{"compound": "Ga2Ni3Ge", "space_group": "Imma", "method": "r2SCAN meta-GGA", "net spin moment [μ_B/atom]": 0.00}
{"compound": "Ca6Mg3SiSb2N2", "space_group": "P-3m1", "method": "r²SCAN+rVV10", "net spin moment [μ_B/atom]": 0.00}
{"compound": "W2SiO6", "space_group": "P-1", "method": "r2SCAN meta-GGA", "net spin moment [μ_B/atom]": 0.00}
{"compound": "WSc2N4", "space_group": "Cmcm", "method": "r2SCAN meta-GGA", "net spin moment [μ_B/atom]": 0.00}
{"compound": "SnFe3Mg3Ge2", "space_group": "Pmmn", "method": "r2SCAN meta-GGA", "remark": "the magnetic order is undecided", "net spin moment [μ_B/atom]": 0.85}
{"compound": "Sc2MnAlBi", "space_group": "P21", "method": "r²SCAN+rVV10", "net spin moment [μ_B/atom]": 0.00}
{"compound": "MnAlAs2O8", "space_group": "C2", "method": "HSE06 hybrid DFT", "net spin moment [μ_B/atom]": 0.33}
{"compound": "W9C", "space_group": "P4/mnc", "method": "r2SCAN meta-GGA", "net spin moment [μ_B/atom]": 0.00}
{"compound": "SnSe", "space_group": "R-3m", "method": "r²SCAN+rVV10", "net spin moment [μ_B/atom]": 0.00}
{"compound": "Ti5AgLi12Si6O29", "space_group": "P4mm", "method": "r2SCAN meta-GGA", "net spin moment [μ_B/atom]": 0.00}
{"compound": "Ca4O3", "space_group": "R-3m", "method": "r2SCAN meta-GGA", "net spin moment [μ_B/atom]": 0.00}
{"compound": "GaV5Sb2", "space_group": "I4/mcm", "method": "r2SCAN meta-GGA", "net spin moment [μ_B/atom]": 0.00}
{"compound": "NbNiP2", "space_group": "P-3m1", "method": "r²SCAN+rVV10", "net spin moment [μ_B/atom]": 0.00}
{"compound": "Ir2CoS5", "space_group": "P2_1/m", "method": "HSE06+D3", "net spin moment [μ_B/atom]": 0.00}
{"compound": "LiNaS", "space_group": "P4/nmm", "method": "r²SCAN+rVV10", "net spin moment [μ_B/atom]": 0.00}
{"compound": "Sr4S3", "space_group": "I-43m", "method": "r2SCAN meta-GGA", "net spin moment [μ_B/atom]": 0.00}